Simulation summary

* Ga₂Al₂GeO₈ [Cm], -1% axial strain in the [001] direction: SevenNet-l3i5 (machine-learned potential) strain energy 0.749 meV atom⁻¹, axial stress under uniaxial loading (tensile positive) -2.274 GPa
* Cu₇Ni [Fm3̄m], (001) biaxial strain, ε∥ = -2.4%, ε⊥ = 0: GGA-PBEsol average nearest-neighbour interatomic distance 2.451 Å, shortest Ni–X distance (X in the first shell) 2.451 Å, longest Ni–neighbour distance in the first coordination sphere 2.481 Å
* Cs₂YAsSe [P6̄m2], +0.8% axial strain in the [112̄0] direction: GGA-PBEsol unit-cell parameter a 4.711 Å, lattice constant c 11.00 Å, ρ 3.964 g/cm^3, average nearest-neighbour interatomic distance 3.111 Å, shortest As–X distance (X in the first shell) 2.729 Å, longest As–neighbour distance in the first coordination sphere 2.731 Å
* trirutile magnesium ditantalate: GGA-PBEsol unit-cell parameter a 4.733 Å, lattice constant c 9.187 Å, ρ 7.780 g/cm^3, average nearest-neighbour interatomic distance 1.992 Å; vs measured: a = 4.713, c = 9.187 Å (trirutile)